compound  space group  system  method  calculated band gap [eV]
Mo$_{4}$S$_{5}$Se$_{3}$  Pm  Pm order with 35% unlike pairs  GW (G₀W₀@PBEsol)  1.08
PtCuOSe  R3m  -1% biaxial strain in the (10-10) plane  PBEsol  0.00